| crystal | case | theory | remark | result |
|---|---|---|---|---|
| otherwise H-covered Si(001)-2×1 | reaction SiH2Cl2(g) → SiH2Cl* + Cl* (dissociative adsorption; SiH2Cl goes to the Sn atom and Cl to the Si atom) at the two atoms of one dimer (bare Si and bare Sn), 2.36 nm² cell | rev-vdW-DF2//r²SCAN+rVV10 | r2SCAN+rVV10 missed its lab check on barriers; a barrierless path may exist | ΔE‡ (from the adsorbed state) 0.45 eV; energy of the transition state above the separated reactants 0.03 eV; reverse activation barrier E_a(rev) 1.61 eV; maximum uphill energy along the reaction pathway, from any state to any later one 0.45 eV |
| Zr-alloyed SrTiO3 perovskite with 1 Zr on the Ti sublattice per 4 formula units | (110) film at +2% biaxial strain, space group P1 | DFT-PBEsol | not checked against measurements; for one orientation of the dopants | energy of the strained cell relative to the stress-free cell 37.0 meV per formula unit; mean biaxial stress (negative if compressive) 4.9 GPa |
| scission of surface-bound CCHC(C)CHCCHC into surface-bound CCHC(C)CHC and CHC on Ru(10-11) | - | harmonic transition-state theory on r²SCAN+rVV10//rev-vdW-DF2 | the same calculation in rev-vdW-DF2 missed its lab check on barriers | 200 °C forward rate constant, log10(k/s⁻¹) 4.1; 300 °C forward rate constant, log10(k/s⁻¹) 5.7; 400 °C forward rate constant, log10(k/s⁻¹) 6.9; 300 °C reverse rate constant per site at unit coverages, log10(k/s⁻¹) 2.3 |
| gas-phase dissociative ionization e⁻ + Ru(EtCp)Me(CO)2 → RuMe(CO)2⁺ + EtCp + 2 e⁻ | - | PBE0-D3(BJ)//ωB97X-D3(BJ) | not checked against measurements | thermochemical threshold at 0 K 11.30 eV |